Calculated properties

An isolated sheet of BiCl3 was studied in PBEsol, where its computed lowest direct band-gap energy E_dir equals 3.395 eV.
Within r2SCAN, ordered ZnSe0.5Te0.5 [P3m1] is found to have an orientationally averaged effective hole mass (harmonic average) of 0.275 mₑ.
Within PBEsol, V4CN3 [Pm-3m] (-3.6% uniaxial strain along [001], other dimensions held) (remark: doubtful) is found to have an E_strained − E_unstrained of 30.04 meV/atom.
Within r2SCAN, Cd3BeS3Se [P3m1] is found to have an orientationally averaged effective hole mass (harmonic average) of 0.501 mₑ.
Within PET-OMAD-S (machine-learned potential), Be12Zr [I4/mmm] (remark: without LO-TO splitting) is found to have a maximum zone-center phonon frequency (no LO-TO splitting) of 803 cm⁻¹.
AgO [P42/mmc] (-0.75% biaxial strain in the (001) plane) was studied in PET-OMat-S (machine-learned potential), where its lowest zone-centre optic mode frequency (negative when imaginary) equals 106.8 cm⁻¹.
Within PBE, B2NP [R3m] (+3% biaxial strain in the (0001) plane) is found to have a lattice parameter a of 3.002 Å, a c of 14.37 Å, a crystallographic density Dx of 2.958 g/cm^3, an average nearest-neighbour interatomic distance of 1.715 Å, a minimum first-shell distance around P of 1.888 Å and a longest P–neighbour distance in the first coordination sphere of 1.955 Å.
Within GFN1-xTB (tight binding), InGaAlAs3 [P3m1] is found to have an atomic volume of 24 A^3/atom.